First-principles data

DD-PBE0 on HSE06 geometries predicts that Sn on Hf's site next to Y on Hf's site in monoclinic HfO2 [P21/c] (charge 0, spin 1/2, about C1 symmetry, nucleus: Y with 7 O at 2.15 to 2.39 Å, part of the defect, 4.5 Å from the atom with the most spin) (remark: the isotropic part lacks core polarization) has an A_iso(⁸⁹Y) of -10.9 MHz and an anisotropic ⁸⁹Y hyperfine parameter b (A∥ = a + 2b) of -2.65 MHz.

DD-PBE0 on HSE06 geometries predicts that the Hf_Y–Hᵢ pair in cubic yttrium oxide (charge -1, spin 1/2, on the Y site with 6 O at a mean 2.28 Å, about C1 symmetry, nucleus: Y with 6 O at 2.24 to 2.39 Å, 3.81 Å from the atom with the most spin) (remark: hardly checked against measurements for such a metal; the orbital term is left out, and may be large; the isotropic part lacks core polarization) has an A_iso(⁸⁹Y) of -22.2 MHz and an anisotropic ⁸⁹Y hyperfine parameter b (A∥ = a + 2b) of -2.73 MHz.

PBEsol on HSE06 geometries predicts that the Ta_Zr–Y_Zr pair in baddeleyite (zirconia) (charge -1, spin 1/2, about C1 symmetry, nucleus: Y with 7 O at 2.18 to 2.37 Å, part of the defect, 3.34 Å from the atom with the most spin) (remark: hardly checked against measurements for such a metal; the isotropic part lacks core polarization) has an A_iso(⁸⁹Y) of -0.41 MHz and an anisotropic ⁸⁹Y hyperfine parameter b (A∥ = a + 2b) of -0.15 MHz.

hybrid DFT (HSE06) gives the Y_Al–Hᵢ pair in corundum (alumina) (charge 0, spin 1/2, about C1 symmetry, nucleus: Y with 6 O at 2.06 to 2.29 Å, part of the defect, 2.78 Å from the atom with the most spin) (remark: this charge is never the stable one; the isotropic part lacks core polarization) an A_iso(⁸⁹Y) of 2.16 MHz and an anisotropic ⁸⁹Y hyperfine parameter b (A∥ = a + 2b) of 0.07 MHz.

PBEsol on HSE06 geometries gives the F_O–Y_Hf pair in zircon-type hafnium silicate (charge +1, spin 1/2, about Cs symmetry, nucleus: Y with 7 O at 2.16 to 2.45 Å and 1 F at 2.30 Å, part of the defect, 2.45 Å from the atom with the most spin) (remark: the isotropic part lacks core polarization) an A_iso(⁸⁹Y) of 1.83 MHz and an anisotropic ⁸⁹Y hyperfine parameter b (A∥ = a + 2b) of 0.06 MHz.